Calculated properties

[AM05] MgTiCuPt (I-4m2), on the lattice of MgTiIrPt: electronic DOS in a window of about ±0.2 eV centered on the Fermi energy = 0.761 states/eV per atom, ⟨vF⟩ = 2.854 10⁵ m/s
[PBEsol+SOC] tetragonal ZrCo₂Sb₂ (I4/mmm): electronic DOS in a window of about ±0.2 eV centered on the Fermi energy = 0.569 states/eV per atom, maximum atom-resolved spin moment = 0.568 μ_B, max. abs. orbital moment on a single atom = 0.042 μ_B
[DFT-r2SCAN] monoclinic ZrTiGeSi₃ (C2): electronic DOS in a window of about ±0.2 eV centered on the Fermi energy = 0.328 states/eV per atom, unscreened plasma energy averaged over polarisation directions = 5.337 eV, product of resistivity and electron mean free path, averaged over directions = 12.88 10⁻¹⁶ Ω m²
[HSEsol] MoCu5 (Cmmm), on the lattice of MoNi5: electronic DOS in a window of about ±0.2 eV centered on the Fermi energy = 0.473 states/eV per atom